First-principles data

In5N6Y (P2/m) was studied in PET-OMAD-S (machine-learned potential), where its shear modulus (Hill average) equals 91.50 GPa and its Young's modulus (Hill average) equals 230.7 GPa.
BInP2 (P-4m2) was studied in DFT-PBE, where its shear modulus (Hill average) equals 55.03 GPa, its Young's modulus (Hill average) equals 137.8 GPa, its elastic constant C11 equals 168.0 GPa, its elastic constant C12 equals 33.06 GPa, its elastic constant C13 equals 62.06 GPa and its elastic constant C33 equals 191.3 GPa.
Within rVV10, PbS2Zn (P63mc) is found to have a shear modulus (Hill average) of 16.14 GPa, a Young's modulus (Hill average) of 43.30 GPa, an elastic constant C11 of 73.84 GPa, an elastic constant C12 of 36.88 GPa and an elastic constant C13 of 25.80 GPa.
Within PET-MAD-S 1.6 (machine-learned potential), Al3Ga2N6Sc (Cm) is found to have a shear modulus (Hill average) of 94.33 GPa, a Young's modulus (Hill average) of 242.0 GPa, a Poisson's ratio (Hill average) of 0.283, a longitudinal speed of sound in a polycrystal of 8.559 km/s, a transverse speed of sound in a polycrystal of 4.710 km/s and an elastic Debye temperature of 695.1 K.
Within SevenNet-0 (machine-learned potential), HfN2V (P4/mmm) is found to have a shear modulus (Hill average) of 57.31 GPa, a Young's modulus (Hill average) of 161.2 GPa, an elastic constant C11 of 346.6 GPa, an elastic constant C12 of 282.4 GPa, an elastic constant C13 of 177.1 GPa and an elastic constant C33 of 645.9 GPa.
Within PW91, KMgSb (P4/nmm) (on the lattice of KMgBi) is found to have a shear modulus (Hill average) of 12.94 GPa, a Young's modulus (Hill average) of 30.91 GPa, an elastic constant C11 of 45.70 GPa, an elastic constant C12 of 3.64 GPa and an elastic constant C13 of 8.54 GPa.
Within MACE-MPA-0 (machine-learned potential), lithium indium selenide (P3m1) is found to have a shear modulus (Hill average) of 11.95 GPa, a Young's modulus (Hill average) of 31.55 GPa, an elastic constant C11 of 54.09 GPa, an elastic constant C12 of 29.40 GPa, an elastic constant C13 of 13.43 GPa and an elastic constant C33 of 46.69 GPa.
Hf2O8VZr (Cmmm) was studied in PET-OMat-S (machine-learned potential), where its shear modulus (Hill average) equals 97.75 GPa, its Young's modulus (Hill average) equals 253.0 GPa, its Poisson's ratio (Hill average) equals 0.294, its longitudinal speed of sound in a polycrystal equals 6.866 km/s, its transverse speed of sound in a polycrystal equals 3.707 km/s and its elastic Debye temperature equals 535.1 K.
NiCu2Hg (P4/mmm) was studied in PET-OMat-S (machine-learned potential), where its shear modulus (Hill average) equals 44.34 GPa, its Young's modulus (Hill average) equals 119.7 GPa, its elastic constant C11 equals 168.5 GPa, its elastic constant C12 equals 123.3 GPa, its elastic constant C13 equals 111.2 GPa and its elastic constant C33 equals 171.6 GPa.
Experiment gives Mg2GeO4 (spinel, Fd-3m) a shear modulus of 110 GPa (single crystal, 298 K). magnesium orthogermanate (P-3m1) was studied in MACE-MPA-0 (machine-learned potential), where its shear modulus (Hill average) equals 57.10 GPa, its Young's modulus (Hill average) equals 145.6 GPa, its elastic constant C11 equals 159.9 GPa, its elastic constant C12 equals 72.62 GPa, its elastic constant C13 equals 56.80 GPa and its elastic constant C33 equals 308.1 GPa.
Hg2SeTe (P2) was studied in DFT-PBEsol, where its shear modulus (Hill average) equals 14.32 GPa and its Young's modulus (Hill average) equals 37.36 GPa.
CrLaO6Te (P-31m) was studied in MACE-MPA-0 (machine-learned potential), where its shear modulus (Hill average) equals 25.72 GPa, its Young's modulus (Hill average) equals 68.95 GPa, its highest zone-centre vibration of the computed cell equals 597.4 cm⁻¹, its energy relative to the P-31c order equals 255.2 meV/atom, its Poisson's ratio (Hill average) equals 0.340 and its longitudinal speed of sound in a polycrystal equals 4.483 km/s.
C2GeRe4SnY2 (Amm2) was studied in PET-OMat-S (machine-learned potential), where its shear modulus (Hill average) equals 52.96 GPa and its Young's modulus (Hill average) equals 144.4 GPa.
Within PET-OMat-S (machine-learned potential), cubic germanium monosulfide (Fm-3m) is found to have a shear modulus (Hill average) of 37.43 GPa, a Young's modulus (Hill average) of 93.97 GPa, an elastic constant C11 of 160.7 GPa, an elastic constant C12 of 15.66 GPa, an elastic constant C44 of 23.24 GPa and a Poisson's ratio (Hill average) of 0.255.
Within DFT-PBEsol, niobium arsenide (I41md) (remark: doubtful) is found to have a shear modulus (Hill average) of 73.14 GPa, a Young's modulus (Hill average) of 193.0 GPa, an elastic constant C11 of 289.7 GPa, an elastic constant C12 of 149.1 GPa, an elastic constant C13 of 132.1 GPa and an elastic constant C33 of 217.7 GPa.
Within PET-MAD-S 1.6+D3(BJ) (machine-learned potential), IrNbS (Pmn21) is found to have a shear modulus (Hill average) of 63.59 GPa, a Young's modulus (Hill average) of 168.1 GPa, a Poisson's ratio (Hill average) of 0.322, a longitudinal speed of sound in a polycrystal of 4.964 km/s, a transverse speed of sound in a polycrystal of 2.545 km/s and an elastic Debye temperature of 324.6 K.